Calculated properties

Calculations on Li3Ga3NbO8 in R-3m with MACE-MPA-0 (machine-learned potential) yield a volume of 10.4 Å³/atom.
With r²SCAN, we obtain for Pt₂CuAl₆ in P3̄m1 (P = 2 GPa) a density of states within about 0.2 eV of the Fermi level of 0.325 states/eV per atom.
With PET-MAD-S 1.6+D3(BJ) (machine-learned potential), we obtain for ZrPtS₄ in P2/m a lowest optical phonon at the zone centre (negative if imaginary) of -32.98 cm⁻¹.
Calculations on Pb₂SSe in R3̄m with PET-MAD-S 1.6 (machine-learned potential) yield a volume of 28.1 Å³/atom.
Calculations on Mn₃AlC in Pm3̄m with GGA-PBEsol yield a volume of 10.6 Å³/atom.
With PBE+U, we obtain for AgMnTiO4 in Pnma a lattice constant a of 9.657 Å, a lattice constant b of 6.666 Å and a lattice constant c of 5.416 Å.
With optB88-vdW, we obtain for VNbO4 in P21/c a density of states within about 0.4 eV of the Fermi level of 0.435 states/eV per atom, a spin polarisation near the Fermi level of 70.95 % and a largest spin moment on one atom of 1.625 μB.
With mBJ, we obtain for CdZn₄S₅ in P3m1 (+1% equibiaxial strain in (0001)) a hole mass (harmonic mean over directions) of 0.907 m_e.
Calculations on Cs2Ni2Cl3I3 in Cm (-0.5% uniaxial strain along [001]) with GGA-PBE yield a net magnetic moment of 0.40 μB/atom.
Calculations on Ba₃TaTi₂O₉ in Cmmm (+1% [001] uniaxial strain, lateral dimensions fixed) with SevenNet-l3i5 (machine-learned potential) yield an energy relative to the unstrained cell of 1.116 meV/atom and a uniaxial stress, positive in tension of 2.598 GPa.
With GGA-PBE, we obtain for HfZrNb₂O₈ in C222 a density of 5.827 g/cm³, a mean distance to the nearest neighbour of 2.055 Å, a lattice constant a of 5.673 Å, a lattice constant b of 10.33 Å, a lattice constant c of 5.674 Å and a mean distance from the Nb site to its 6 nearest neighbours of 2.061 Å.
With DFT-LDA, we obtain for WAl₃ in I4/mmm a density of states within about 0.2 eV of the Fermi level of 0.676 states/eV per atom and a mean Fermi velocity of 3.716 10⁵ m/s.